Relaxed structures from a DFT study of Ga on Si's site at the Si core of the 30° Shockley partial in SiC (F-43m)

They can include metastable forms and reference structures, such as a clean host or a free molecule. Learned potentials proposed many of the starting structures, and made any amorphous part.

The defect in the dipole's cell (C288GaSi287, charge -1), relaxed in r2SCAN:
576
Lattice="16.4965 -15.1155 0.7512 15.6266 15.1155 -0.6638 0 0 12.3218" pbc="T T T"
C 9.608 7.228 -0.272
Si 20.344 5.343 -0.167
C 20.322 7.224 -0.173
Si 11.404 7.855 -0.188
Si 22.093 7.857 -0.23
C 11.422 9.748 -0.166
C 16.853 2.196 -0.055
Si 13.273 2.824 -0.091
Si 18.621 2.827 -0.079
C 13.223 4.709 -0.142
C 18.572 4.713 -0.124
Si 15.005 5.336 -0.121
C 14.987 7.222 -0.132
Si 16.768 7.849 -0.128
C 16.772 9.736 -0.104
Si 13.216 10.374 -0.106
Si 18.548 10.361 -0.124
C 18.57 12.246 -0.073
Si 11.667 0.3 0.041
C 13.264 12.265 -0.035
Si 15.063 12.899 -0.017
C 9.974 -0.363 0.114
Si 9.987 -2.253 0.228
Si 20.629 -2.194 0.186
C 22.52 -5.334 0.318
C 24.332 -2.751 0.335
Si 8.252 -4.816 0.364
Si 24.318 -4.671 0.389
C 8.272 -2.995 0.359
C 6.462 -5.392 0.451
Si 4.706 -2.234 0.546
Si 26.198 -2.184 0.653
C 4.737 -0.337 0.656
Si 3.05 0.318 0.742
C 31.682 -0.321 0.845
C 26.532 -0.377 0.947
Si 29.918 0.313 0.901
Ga 24.78 0.505 0.915
C 3.239 2.21 0.912
Si 5.058 2.821 0.973
Si 26.526 2.91 1.142
C 5.098 4.713 1.057
C 26.561 4.786 1.165
Si 6.904 5.319 1.189
Si 8.707 7.874 1.241
C 7.369 -0.502 1.258
C 8.785 2.145 1.317
C 24.78 2.435 1.276
C 10.525 4.7 1.329
Si 22.995 5.39 1.294
C 22.981 7.261 1.298
Si 10.566 2.809 1.384
Si 21.274 2.841 1.404
C 15.904 4.709 1.427
C 21.234 4.729 1.365
Si 12.315 5.333 1.381
Si 17.68 5.337 1.416
C 12.305 7.222 1.365
C 17.658 7.222 1.407
Si 19.434 7.848 1.378
Si 14.093 7.851 1.405
C 14.107 9.74 1.431
C 19.43 9.73 1.398
Si 15.892 10.369 1.446
C 23.098 -0.322 1.537
C 14.18 2.194 1.473
C 19.511 2.204 1.466
Si 15.953 2.823 1.474
C 15.936 12.258 1.507
Si 17.721 12.894 1.495
C 12.524 -0.325 1.619
C 17.832 -0.32 1.585
Si 9.001 0.269 1.57
Si 14.28 0.308 1.582
Si 19.589 0.316 1.558
C 14.4 -12.904 1.689
Si 16.182 -12.275 1.669
C 16.23 -10.383 1.729
Si 18.015 -9.757 1.741
Si 16.218 -4.719 1.738
C 16.168 -2.835 1.688
Si 12.608 -2.21 1.705
Si 17.938 -2.204 1.684
Si 12.695 -9.73 1.777
C 18.03 -7.866 1.764
C 12.695 -7.849 1.795
Si 14.465 -7.229 1.764
Si 19.818 -7.24 1.8
C 19.807 -5.351 1.781
C 14.445 -5.346 1.752
Si 10.886 -4.735 1.815
Si 21.596 -4.712 1.829
C 10.854 -2.852 1.78
C 21.556 -2.832 1.765
Si 7.358 -2.304 1.839
Si 23.343 -2.142 1.791
C 23.415 -7.888 1.919
Si 9.134 -7.248 1.896
C 9.123 -5.378 1.908
C 25.218 -5.335 1.967
Si 5.576 -4.764 2.007
C 5.589 -2.892 2.035
Si 27.024 -4.732 2.121
Si 5.798 0.274 2.113
C 27.065 -2.852 2.21
Si 28.875 -2.208 2.271
C 2.195 -0.327 2.274
Si 0.447 0.314 2.324
C 29.029 -0.316 2.442
Si 27.26 0.325 2.497
C 5.989 2.154 2.504
C 27.382 2.227 2.645
Si 25.656 5.38 2.726
Si 7.816 2.745 2.78
Si 23.896 2.917 2.807
C 7.813 4.663 2.766
C 23.872 4.794 2.82
Si 9.607 5.321 2.841
C 9.609 7.226 2.809
C 22.157 2.224 2.94
C 13.22 4.705 2.939
Si 20.344 5.347 2.913
C 14.988 7.222 2.948
C 20.323 7.23 2.908
Si 11.406 7.851 2.893
Si 22.093 7.87 2.851
C 11.426 9.74 2.916
Si 22.238 0.331 3.023
C 11.483 2.183 2.967
C 16.855 2.197 3.026
Si 13.267 2.818 2.991
Si 18.621 2.829 3.001
C 18.573 4.715 2.957
Si 15.003 5.335 2.959
Si 16.77 7.85 2.952
C 16.778 9.739 2.976
Si 13.218 10.369 2.974
Si 18.558 10.366 2.956
C 13.268 12.257 3.044
C 18.601 12.258 3.006
C 15.188 -0.321 3.129
C 20.479 -0.308 3.114
Si 11.584 0.302 3.133
Si 16.942 0.31 3.111
Si 15.061 12.896 3.062
C 17.062 -12.905 3.198
Si 18.856 -12.276 3.21
C 13.509 -2.841 3.245
C 18.849 -2.834 3.248
Si 15.27 -2.207 3.216
C 9.79 -0.343 3.215
Si 13.525 -12.27 3.251
C 13.569 -10.376 3.301
C 18.905 -10.385 3.282
Si 15.345 -9.751 3.279
Si 20.701 -9.764 3.338
C 15.354 -7.861 3.3
Si 11.8 -7.237 3.347
Si 17.134 -7.236 3.301
C 11.784 -5.357 3.34
C 17.118 -5.348 3.287
Si 13.551 -4.724 3.293
Si 18.9 -4.72 3.303
Si 9.943 -2.22 3.313
Si 20.626 -2.191 3.259
C 10.03 -7.866 3.409
C 20.72 -7.868 3.354
Si 22.515 -7.24 3.431
C 22.517 -5.336 3.399
C 24.317 -2.765 3.416
C 6.454 -5.37 3.533
Si 8.217 -4.735 3.451
Si 24.314 -4.679 3.468
C 8.179 -2.817 3.451
Si 4.768 -2.243 3.622
Si 26.148 -2.176 3.728
C 4.949 -0.349 3.713
Si 3.147 0.303 3.805
C 31.674 -0.324 3.928
C 26.31 -0.288 4.024
Si 29.928 0.317 3.976
C 3.262 2.198 3.986
Si 5.073 2.81 4.046
C 5.104 4.708 4.13
Si 26.523 2.888 4.209
C 26.544 4.764 4.248
C 24.75 2.35 4.335
Si 6.906 5.319 4.266
Si 8.709 7.874 4.321
C 8.751 2.126 4.416
C 10.518 4.691 4.412
C 21.233 4.73 4.447
Si 22.991 5.394 4.367
C 12.304 7.218 4.447
C 22.979 7.262 4.375
C 19.512 2.204 4.549
Si 10.552 2.796 4.472
Si 21.273 2.843 4.48
C 15.903 4.709 4.507
Si 12.312 5.328 4.463
Si 17.679 5.337 4.496
C 17.657 7.221 4.488
Si 14.093 7.849 4.486
Si 19.432 7.847 4.459
C 14.107 9.738 4.512
C 19.428 9.728 4.482
Si 15.893 10.368 4.526
C 23.082 -0.31 4.575
Si 14.282 0.308 4.645
Si 19.592 0.317 4.637
C 14.182 2.194 4.551
Si 15.953 2.824 4.553
C 15.938 12.258 4.583
Si 17.723 12.895 4.568
C 12.53 -0.328 4.667
C 17.835 -0.319 4.671
Si 24.727 0.527 4.658
C 14.403 -12.901 4.771
Si 16.182 -12.271 4.75
C 16.231 -10.38 4.81
Si 18.015 -9.752 4.822
C 18.03 -7.863 4.845
Si 14.463 -7.233 4.846
C 14.444 -5.348 4.835
Si 16.218 -4.72 4.82
C 10.854 -2.858 4.835
C 16.169 -2.835 4.771
C 21.554 -2.824 4.845
Si 12.608 -2.213 4.773
Si 17.939 -2.204 4.767
Si 8.929 0.261 4.822
Si 12.688 -9.74 4.857
C 12.689 -7.857 4.878
Si 19.818 -7.237 4.88
C 19.809 -5.347 4.862
Si 10.887 -4.738 4.882
Si 21.597 -4.711 4.909
Si 23.333 -2.157 4.865
C 23.416 -7.887 4.998
Si 9.134 -7.25 4.955
C 9.124 -5.382 4.954
C 25.22 -5.332 5.046
Si 5.572 -4.768 5.1
C 5.577 -2.9 5.149
Si 7.336 -2.297 5.101
Si 27.027 -4.726 5.192
C 27.067 -2.836 5.268
Si 28.885 -2.217 5.342
C 2.206 -0.324 5.322
Si 0.452 0.314 5.383
Si 5.722 0.291 5.366
C 29.035 -0.323 5.495
Si 27.297 0.32 5.575
C 5.957 2.178 5.602
C 7.341 -0.49 5.681
C 27.381 2.222 5.721
C 7.808 4.672 5.848
Si 25.657 5.39 5.809
Si 7.798 2.76 5.871
Si 23.892 2.948 5.902
C 23.874 4.804 5.895
Si 9.605 5.323 5.923
C 9.609 7.228 5.889
Si 22.091 7.86 5.933
C 11.499 2.184 6.045
C 22.162 2.226 6.023
C 13.224 4.708 6.019
C 18.571 4.714 6.037
Si 15.005 5.336 6.04
Si 20.341 5.345 5.994
C 14.988 7.222 6.029
C 20.32 7.226 5.988
Si 16.768 7.849 6.033
Si 11.405 7.854 5.972
C 11.423 9.749 5.993
Si 18.549 10.361 6.037
Si 22.226 0.332 6.123
C 16.852 2.196 6.107
Si 13.273 2.824 6.07
Si 18.618 2.829 6.082
C 16.773 9.735 6.057
Si 13.219 10.372 6.054
C 18.571 12.246 6.088
C 13.267 12.263 6.125
Si 15.066 12.898 6.142
C 15.171 -0.32 6.211
C 20.485 -0.31 6.202
Si 11.667 0.299 6.202
Si 16.934 0.31 6.193
C 17.066 -12.905 6.274
Si 13.528 -12.269 6.329
Si 18.861 -12.276 6.286
C 13.499 -2.836 6.326
C 18.853 -2.833 6.33
Si 15.264 -2.205 6.297
Si 20.63 -2.193 6.346
C 9.974 -0.363 6.276
C 13.567 -10.377 6.382
C 18.908 -10.384 6.357
Si 15.345 -9.751 6.36
Si 20.704 -9.766 6.414
C 15.355 -7.862 6.381
C 20.722 -7.868 6.434
Si 11.797 -7.232 6.429
Si 17.135 -7.235 6.381
C 11.775 -5.35 6.421
C 17.12 -5.348 6.368
Si 13.546 -4.721 6.374
Si 18.902 -4.718 6.385
Si 9.987 -2.253 6.389
C 10.023 -7.85 6.489
Si 22.517 -7.239 6.511
C 22.522 -5.331 6.479
Si 8.251 -4.816 6.526
Si 24.319 -4.676 6.548
C 8.272 -2.995 6.52
C 24.331 -2.751 6.493
C 6.461 -5.39 6.614
Si 4.706 -2.234 6.707
Si 26.181 -2.186 6.81
C 4.739 -0.337 6.817
Si 3.053 0.319 6.903
C 31.681 -0.321 7.005
Si 24.776 0.526 7.028
C 26.424 -0.319 7.118
Si 29.919 0.315 7.061
C 3.24 2.211 7.073
Si 5.059 2.821 7.134
C 5.099 4.714 7.218
Si 26.538 2.898 7.297
C 26.55 4.77 7.325
C 7.369 -0.502 7.419
C 24.782 2.341 7.418
Si 6.904 5.32 7.35
Si 8.709 7.874 7.402
C 8.786 2.145 7.478
Si 10.566 2.809 7.545
C 10.525 4.701 7.49
C 21.232 4.73 7.526
Si 12.315 5.333 7.542
Si 22.992 5.391 7.455
C 12.305 7.222 7.525
C 22.98 7.26 7.458
Si 19.433 7.849 7.54
C 14.18 2.194 7.634
C 19.511 2.206 7.627
Si 15.953 2.824 7.635
Si 21.27 2.844 7.567
C 15.903 4.71 7.588
Si 17.678 5.338 7.578
C 17.657 7.222 7.568
Si 14.093 7.85 7.566
C 14.108 9.739 7.592
C 19.43 9.731 7.559
Si 15.893 10.368 7.607
C 17.835 -0.318 7.746
C 23.199 -0.273 7.676
Si 9.001 0.269 7.731
Si 14.279 0.308 7.744
Si 19.59 0.32 7.723
C 15.937 12.258 7.667
Si 17.722 12.894 7.655
C 14.401 -12.903 7.85
Si 16.184 -12.274 7.83
C 16.17 -2.835 7.849
Si 17.94 -2.203 7.847
C 12.523 -0.326 7.78
C 16.231 -10.382 7.89
Si 18.017 -9.754 7.902
Si 12.692 -9.736 7.938
C 18.032 -7.863 7.925
Si 14.464 -7.232 7.925
C 14.445 -5.347 7.913
C 19.814 -5.342 7.942
Si 16.218 -4.719 7.899
C 10.853 -2.853 7.941
C 21.574 -2.809 7.926
Si 12.608 -2.211 7.867
C 12.691 -7.855 7.956
Si 19.821 -7.235 7.961
Si 10.886 -4.736 7.976
Si 21.605 -4.702 7.991
Si 7.358 -2.303 8.001
Si 23.366 -2.138 7.958
C 23.416 -7.886 8.08
Si 9.134 -7.249 8.057
C 9.123 -5.379 8.069
C 25.22 -5.332 8.127
Si 5.575 -4.763 8.168
C 5.589 -2.891 8.197
Si 27.026 -4.727 8.277
Si 5.799 0.274 8.274
C 27.065 -2.837 8.359
Si 28.88 -2.21 8.428
C 2.196 -0.326 8.433
Si 0.449 0.315 8.482
C 29.016 -0.316 8.588
Si 27.256 0.333 8.675
C 5.99 2.154 8.665
C 27.381 2.23 8.807
Si 7.817 2.745 8.941
C 7.813 4.664 8.927
Si 25.657 5.377 8.89
Si 23.899 2.903 8.974
C 23.878 4.779 8.967
Si 9.607 5.321 9.002
C 9.609 7.227 8.97
Si 22.093 7.87 9.012
C 11.482 2.183 9.128
C 22.161 2.224 9.098
C 13.219 4.706 9.1
C 18.573 4.715 9.118
Si 15.003 5.335 9.121
Si 20.344 5.347 9.075
C 14.987 7.223 9.11
C 20.322 7.23 9.069
Si 11.405 7.852 9.052
Si 16.769 7.851 9.113
C 11.425 9.743 9.072
C 16.777 9.74 9.137
Si 13.218 10.37 9.133
Si 18.558 10.366 9.118
Si 22.265 0.339 9.191
C 16.855 2.197 9.187
Si 13.266 2.818 9.153
Si 18.621 2.83 9.163
C 13.268 12.259 9.202
C 18.601 12.259 9.167
Si 15.061 12.897 9.221
C 15.188 -0.321 9.29
C 20.5 -0.303 9.264
Si 11.584 0.302 9.294
Si 16.943 0.31 9.272
C 17.063 -12.904 9.358
Si 13.527 -12.268 9.413
Si 18.856 -12.275 9.371
C 18.906 -10.384 9.443
Si 15.345 -9.75 9.44
C 17.12 -5.346 9.448
C 13.509 -2.841 9.406
C 18.856 -2.83 9.408
Si 15.27 -2.207 9.377
Si 20.636 -2.185 9.424
C 9.79 -0.343 9.376
C 13.567 -10.375 9.462
Si 20.701 -9.762 9.498
C 15.354 -7.861 9.461
C 20.721 -7.866 9.515
Si 11.8 -7.239 9.509
Si 17.135 -7.234 9.462
C 11.784 -5.359 9.501
Si 13.55 -4.724 9.454
Si 18.903 -4.716 9.465
Si 9.943 -2.22 9.474
C 10.03 -7.869 9.568
Si 22.516 -7.238 9.592
C 22.52 -5.332 9.56
Si 8.216 -4.736 9.612
Si 24.317 -4.677 9.631
C 8.179 -2.817 9.612
C 24.325 -2.761 9.578
C 6.453 -5.37 9.693
Si 4.767 -2.243 9.783
Si 26.156 -2.172 9.894
C 4.949 -0.349 9.874
Si 3.147 0.303 9.966
C 31.673 -0.324 10.081
Si 29.928 0.318 10.132
C 3.262 2.198 10.147
C 26.323 -0.29 10.178
Si 5.073 2.81 10.207
C 5.104 4.708 10.291
Si 26.522 2.891 10.38
C 26.545 4.767 10.411
Si 6.906 5.319 10.427
C 24.754 2.354 10.492
Si 22.994 5.389 10.525
C 22.981 7.259 10.529
Si 8.708 7.875 10.483
C 8.751 2.126 10.577
Si 10.552 2.796 10.633
Si 21.278 2.839 10.649
C 10.518 4.692 10.573
C 21.235 4.727 10.605
Si 12.311 5.329 10.624
C 12.303 7.22 10.607
C 17.657 7.222 10.649
Si 19.432 7.847 10.621
Si 14.092 7.85 10.647
C 19.428 9.728 10.643
C 23.091 -0.315 10.731
C 14.182 2.194 10.711
C 19.515 2.204 10.707
Si 15.954 2.824 10.714
C 15.904 4.709 10.668
Si 17.679 5.337 10.658
C 14.106 9.74 10.673
Si 15.892 10.369 10.687
C 15.935 12.259 10.744
Si 17.722 12.895 10.729
C 12.53 -0.328 10.827
C 17.84 -0.318 10.826
Si 14.282 0.308 10.805
Si 19.6 0.318 10.796
Si 24.742 0.528 10.827
C 14.402 -12.9 10.93
Si 16.181 -12.27 10.911
C 16.17 -2.834 10.931
Si 12.608 -2.213 10.933
Si 17.942 -2.203 10.927
C 16.231 -10.38 10.97
Si 18.015 -9.752 10.983
Si 12.688 -9.739 11.021
C 12.69 -7.856 11.039
C 18.031 -7.862 11.005
Si 14.463 -7.232 11.007
Si 19.819 -7.236 11.042
C 14.444 -5.347 10.995
C 19.81 -5.346 11.023
Si 10.887 -4.738 11.042
Si 16.219 -4.72 10.981
C 10.854 -2.858 10.995
C 21.556 -2.823 11.007
Si 23.339 -2.154 11.033
Si 8.928 0.261 10.983
Si 9.134 -7.251 11.116
C 9.124 -5.382 11.113
Si 21.598 -4.709 11.073
C 23.416 -7.887 11.158
C 25.22 -5.332 11.207
Si 5.572 -4.769 11.261
C 5.577 -2.901 11.31
Si 7.336 -2.297 11.262
Si 27.027 -4.727 11.352
C 27.071 -2.844 11.425
Si 28.884 -2.211 11.503
C 2.204 -0.324 11.482
Si 0.449 0.314 11.542
Si 5.721 0.291 11.527
C 29.05 -0.32 11.644
Si 27.302 0.314 11.743
C 7.341 -0.49 11.841
C 5.957 2.178 11.763
C 27.378 2.222 11.886
Si 7.797 2.76 12.032
C 7.808 4.672 12.009
C 23.872 4.811 12.049
Si 25.656 5.392 11.973
Si 23.901 2.945 12.077
Si 9.605 5.323 12.084
C 11.499 2.185 12.206
C 22.166 2.22 12.185
Si 22.236 0.318 12.301
C 17.064 -12.905 12.434
Si 18.859 -12.277 12.447
C 15.173 -0.32 12.37
C 20.478 -0.311 12.354
Si 16.937 0.309 12.351
Si 13.523 -12.27 12.492
C 13.569 -10.377 12.543
C 18.907 -10.385 12.518
Si 15.345 -9.751 12.521
C 15.355 -7.862 12.542
Si 17.134 -7.236 12.542
C 17.119 -5.349 12.528
Si 13.546 -4.72 12.534
Si 18.9 -4.72 12.546
C 13.499 -2.835 12.486
C 18.85 -2.835 12.49
Si 15.264 -2.205 12.457
Si 20.703 -9.767 12.575
C 20.722 -7.87 12.594
C 10.023 -7.847 12.649
Si 11.797 -7.23 12.59
C 11.776 -5.349 12.582
Si 22.517 -7.239 12.672
